Computed values

clean Cu(100), surface Cu atom (bonded to 8 Cu, and to Cl of the adsorbate; 0.1 Å above the adsorbate-free surface's top heavy atom; one of 6 alike) beside reacted Si2Cl6 (split into Cl5Si2 (on Cu) and Cl (on Cu)), coverage = 0.99/nm2 | PBEsol ΔSCF on r2SCAN+rVV10 geometries (remark: its lab check passed, but had no case like this; other products may be lower) | Cu 2p3/2 core-level binding energy relative to EF (calibrated against one experimental peak): 932.48 eV | XPS chemical shift of Cu 2p3/2 from the substrate component: -0.33 eV